Computed values

Within r2SCAN, ordered PbSn0.5Ge0.5S3 (space group Amm2) is found to have a theoretical minimum direct band gap of 1.665 eV. Within PBEsol, ordered W0.5Mo0.5O3 (space group P21) is found to have a theoretical minimum direct band gap of 1.248 eV. zinc-blende GaAs (space group F-43m) (-1% uniaxial strain along [111]) was studied in HSE06@PBE, where its theoretical minimum direct band gap equals 1.248 eV. When unstrained GaAs (cubic, F-43m) is measured, the band gap is 1.4 eV (298 K). Within GW (G0W0 from PBEsol), ordered W0.5Mo0.5Te2 (space group P-6m2) (under 4 GPa) is found to have a theoretical minimum direct band gap of 1.094 eV. ordered Mg0.4Cd0.2Zn0.4Te (space group Imm2) was studied in PBEsol, where its theoretical minimum direct band gap equals 1.365 eV. Within HSE06@PBE, ordered In0.25Ga0.5Al0.25P (space group Cm) is found to have a theoretical minimum direct band gap of 2.051 eV. ScInGa2O6 (space group R3) was studied in PBEsol, where its theoretical minimum direct band gap equals 2.967 eV. GeSc2S4 (space group I-4m2) was studied in PBE, where its theoretical minimum direct band gap equals 1.037 eV. K3ScF6 (space group Fm-3m) (on the lattice of K3GaF6) was studied in AM05, where its theoretical minimum direct band gap equals 6.795 eV. Within HSE06@PBE, ZrSiC2 (space group P63mc) (under biaxial strain of -2% in the (10-10) plane) (remark: doubtful: the k-points may have missed a band edge, or a crossing of bands) is found to have a theoretical minimum direct band gap of 1.456 eV. Within GW (G0W0 from PBE), ScAsSe2Te (space group R3m) (remark: doubtful: the step to a band edge, which was taken from another method's bands, may not hold here) is found to have a theoretical minimum direct band gap of 0.541 eV. orthorhombic CaCl2 (space group Pnnm) (+2% biaxial strain in the (100) plane) was studied in HSE06, where its theoretical minimum direct band gap equals 7.026 eV. As measured, unstrained CaCl2 (Pnnm) has a band gap of 10.5 eV (single crystal, XPS and quantum yield). Within r2SCAN+D3(BJ), AlB5N6 (space group P-6m2) (under 1 GPa) is found to have a theoretical minimum direct band gap of 4.303 eV. Within HSE06, Ba2YPaO6 (space group Fm-3m) (under 2.5 GPa) is found to have a theoretical minimum direct band gap of 5.590 eV. Within HSE06@PBE, RbNaO (space group P4/nmm) (at 3 GPa) is found to have a theoretical minimum direct band gap of 2.857 eV. ferroselite (iron diselenide) was studied in PBE, where its theoretical minimum direct band gap equals 0.868 eV.